DFT results

| Crystal | Space group | Functional | Remark | Result |
|---|---|---|---|---|
| Ag₂CaLi₂Sb₂ | R3̄m | PET-OMAD-S (machine-learned potential) | without LO-TO splitting | highest zone-center phonon 341 cm-1 |
| B₂GaIn₄N₇ | Imm2 | MACE-MPA-0 (machine-learned potential) | - | volume 12 Å³/atom |